DFT results

| formula | method | remark | reaction free energy at 200 °C with each gas at 1 bar [eV] |
|---|---|---|---|
| reaction RuCp2(g) + 10 HCOOH(g) → Ru(s) + 20 CO(g) + 15 H2(g) | RPBE//rev-vdW-DF2 | this method missed its lab check, putting depositions too far uphill | -0.01 |